First-principles data

When a neutral Se-on-Pt antisite defect (site 1 of 4) in trigonal Pt4SSe3Te4 in No. 156 (36-atom host supercell, chemical potentials taken from the elemental phases) is calculated with PBE+D3(BJ), the formation energy E_f is 1.47 eV.

We ran PBE on wurtzite ZnS and found that its enthalpy of formation is -0.80 eV per atom. In the lab, ZnS (phase not stated) shows a formation enthalpy of -206 kJ/mol (298 K).

We ran vdW-DF-cx on As substituting for S (next to 3 Cr) in hexagonal molybdenum chromium sulfide (MoCrS4) in No. 187 (25% As doping) (remark: doubtful: the moment doesn't fit the electron count, so bands are partly filled on this k-mesh) and found that its total spin magnetic moment of the cell is 0.880 μB and its largest local magnetic moment (spin contribution) is 0.837 μB.

When triclinic La3SiI5 in No. 2 is calculated with r2SCAN, the volume per atom is 42.6 Å3/atom.

We ran PBEsol on orthorhombic cadmium mercury zinc telluride (CdHgZnTe3) in No. 44 (remark: doubtful: the gap is so narrow that the bands may be inverted) and found that its m_e* is 0.03 mₑ.

When a (100) slab of tetragonal zirconium nitride (Zr2N) in No. 136 (t_film = 13.4 Å) is calculated with CHGNet 0.3.0 (machine-learned potential), the surface formation energy is 1.23 J m⁻².

When a sheet of AlCl3 in C2/m (3 layers) is calculated with r²SCAN+D4, the ionization potential (IP) is 8.17 eV.

When orthorhombic AuTe2I in No. 51 is calculated with PBE, the calculated energy band gap is 0.00 eV.

When the neutral N vacancy (next to 4 Hf and 2 Ti) in tetragonal hafnium titanium nitride (HfTiN2) in No. 123 (cell size N_atoms = 32) is calculated with LDA, the average outward displacement of the defect's nearest neighbors is 0.042 Å and the largest atomic shift in the host crystal is 0.073 Å.

When orthorhombic zirconium titanium niobium nitride (ZrTiNbN3) in No. 44 is calculated with AM05, the electronic DOS in a window of about ±0.2 eV centered on the Fermi energy is 0.390 states/eV per atom.

We ran PBE on a neutral Ga self-interstitial in tetragonal Pt-In-Ga compound Pt2In3Ga in No. 115 (cell size N_atoms = 24) and found that its largest atomic shift in the host crystal is 0.213 Å.

When the (110) surface of NiH in Fm-3m (6.5 Å film) is calculated with PBEsol, the WF is 4.54 eV.

When orthorhombic scandium niobium silicide (ScNbSi2) in No. 31 is calculated with PBE (remark: doubtful), the G_VRH is 94.25 GPa, the Young's modulus (Voigt–Reuss–Hill average) is 230.4 GPa, the polycrystalline Poisson's ratio ν (Hill average) is 0.222, the longitudinal wave velocity of the polycrystalline aggregate is 7.366 km s⁻¹, the transverse wave speed c_T in a polycrystalline solid is 4.403 km s⁻¹ and the Debye temperature (elastic) is 569.0 K.

We ran SevenNet-0 (machine-learned potential) on Ti9Se2 in Pbam and found that its volume per atom is 16.7 Å3/atom.

When the neutral Zn vacancy (site 1 of 2) in trigonal cadmium zinc sulfide (CdZn2S3) in No. 156 (24-atom host supercell, chemical potentials taken from the elemental phases) is calculated with r2SCAN, the formation energy E_f is 4.50 eV.

When the (001) surface of Co3Al4 in C2/m (9.0 Å film) is calculated with PBE, the electronic DOS in a window of about ±0.2 eV centered on the Fermi energy is 1.047 states/eV per atom.

When rhombohedral GeSb2Se2Te2 in No. 160 is calculated with LDA (remark: doubtful: the gap is so narrow that the bands may be inverted), the m_e* is 0.13 mₑ.

When hexagonal potassium manganese oxide (K6MnO4) in No. 186 is calculated with HSEsol, the calculated widest gap in the density of states around E_F is 1.256 eV, the calculated gap between the highest occupied and lowest unoccupied levels is 1.256 eV and the largest local magnetic moment (spin contribution) is 3.875 μB.

When Nb substituting for W (next to 6 S) in trigonal W2Mo2S7Te in No. 156 (on 1 of 6 sublattice sites) is calculated with PBE+D3(BJ), the lattice parameter along the a axis is 3.207 Å, the cell parameter along the c axis is 24.42 Å, the avg. dopant–NN distance (6 neighbors) is 2.449 Å and the ΔV_atom/V_atom is 0.275 %.

We ran r2SCAN on a (0001) slab of α-Ga2O3 in No. 167 (t_film = 6.7 Å) and found that its surface formation energy is 1.19 J m⁻².

We ran PBEsol on Hf substituting for Sc in orthorhombic scandium tantalum oxide (ScTaO4) in No. 30 (on 1 of 4 sublattice sites) and found that its lattice parameter along the a axis is 5.146 Å, its b lattice parameter is 4.737 Å, its cell parameter along the c axis is 5.707 Å, its avg. dopant–NN distance (6 neighbors) is 2.083 Å and its ΔV_atom/V_atom is 0.425 %.

When a 2D slab of monoclinic hafnium tin sulfide (Hf2SnS6) in No. 12 (2-layer stack) is calculated with r²SCAN+D3(BJ), the mean nearest-neighbour (NN) spacing is 2.521 Å, the vertical distance between the top and bottom atoms is 8.981 Å and the average spacing between adjacent layers is 5.949 Å.

When trigonal AlBNSb in No. 156 is calculated with PBEsol, the enthalpy of formation is -0.22 eV per atom.

When a (10-10) slab of rhombohedral Zr2CN in No. 166 (t_film = 5.6 Å) is calculated with LDA, the WF is 4.00 eV.

We ran PBE+rVV10L+U on a 2D slab of Cr2Br3Cl3 (remark: doubtful: it includes the strain energy of another functional's geometry) and found that its enthalpy of mixing from the two-dimensional end members CrBr3 and CrCl3 of the same structure type is 3.691 meV atom⁻¹.

We ran r2SCAN on a (110) slab of zinc-blende BP in No. 216 (t_film = 16.0 Å) and found that its electron affinity χ is 5.05 eV.

We ran PBEsol on a (0001) slab of A-Gd2O3 (t_film = 11.7 Å) and found that its surface formation energy is 0.87 J m⁻².

When a (010) slab of orthorhombic Nb-W-Mo compound NbW2Mo3 in No. 35 (t_film = 4.5 Å) is calculated with PBE, the mean nearest-neighbour (NN) spacing is 2.569 Å, the height difference between the highest and lowest nuclei in the film is 2.421 Å and the shortest interatomic contact is 2.497 Å.

We ran PBE+D3 on monoclinic Sn4S6TeSe in No. 8 and found that its orientationally averaged effective hole mass (harmonic average) is 0.748 mₑ.

When W substituting for Cr in cubic Laves phase NbCr2 (on 1 of 16 sublattice sites) is calculated with r²SCAN+rVV10 (remark: doubtful: it includes the strain energy of another functional's geometry), the substitutional energy is 0.08 eV.

When a (100) slab of orthorhombic titanium silicide (TiSi) in No. 65 (t_film = 9.0 Å) is calculated with r²SCAN+rVV10, the electronic DOS in a window of about ±0.2 eV centered on the Fermi energy is 0.711 states/eV per atom.

We ran optB88-vdW on a (11-20) slab of hexagonal calcium copper phosphide (CaCuP) in No. 194 (t_film = 6.0 Å) and found that its electron affinity χ is 3.51 eV.